Computed values

Q: What does DFT-LDA give for HgSc4As4Se in R3m (remark: doubtful: it includes the strain energy of another functional's geometry)?
A: The ΔH_f is -0.70 eV/atom.